Simulation summary

1. In6GaAlP8 (space group Pm): GGA-PBEsol computed Eg (direct) 0.738 eV
2. InAu2Tb (space group Fm-3m, no. 225): GGA-PBE magnetic moment 1.47 μB/atom
3. BiSb3Se3Te3 (space group R3m, no. 160): PBE+D3(BJ) computed bandgap 0.21 eV
4. RbTiOSe (space group Pmm2): MACE-MPA-0 (machine-learned potential) formation energy -1.63 eV per atom
5. MoWSTe2Se (space group Pmn21, no. 31), +1.2% (010) biaxial strain: MACE-MPA-0+D3(BJ) (machine-learned potential) mean atomic volume 22.2 Å³ per atom
6. Li6NAs (space group P-6m2): LDA (VWN) computed Eg (direct) 1.180 eV
7. SnZrSr2O6 (space group P4/mmm, no. 123): GGA-PBE electron effective mass m* 0.31 m_e
8. AuGaSSe (space group P-6m2): r2SCAN+D4 electronic density of states near the Fermi level (within about 0.2 eV) 0.320 states/eV per atom
9. ordered W0.5Mo0.5S2, 2D sheet, +2% in-plane biaxial strain: PET-OMat-S (machine-learned potential) strain-induced change in total energy 11.03 meV atom⁻¹, mean normal membrane stress (tension positive) 2.942 N/m
10. TaNbSe5 (space group Pmn21): GGA-PBE density ρ 4.280 g cm⁻³, nearest-neighbor distance averaged over all atoms 2.397 Å, a 4.783 Å, unit-cell edge length b 7.077 Å, lattice constant c 15.33 Å, mean first-shell distance at the Se site 2.656 Å
11. Ti2ZrHfO8 (space group C222, no. 21), under uniaxial strain of -0.8% in the [001] direction: GGA-PBEsol longest Zr bond length in the first coordination shell 2.163 Å, average lateral strain 0.336 %
12. NbLiO3 (space group C2/m, no. 12): GGA-PBEsol minimum first-shell distance around Li 2.043 Å, longest Li bond length in the first coordination shell 2.074 Å
13. AlYO3 (space group R-3c, no. 167): PBEsol0 computed bandgap 7.43 eV
14. Pt6Pd2GeSi7 (space group Pm, no. 6): GGA-PBEsol (remark: doubtful: the result may have an error that comes from the set-up or the analysis) mean first-shell distance at the Pt site 2.655 Å
15. MgCu2S2Se (space group P3m1): GGA-PBEsol mean atomic volume 19.7 Å³ per atom
16. Mo3Ta (space group Pm-3n, no. 223): PW91 formation energy 0.08 eV per atom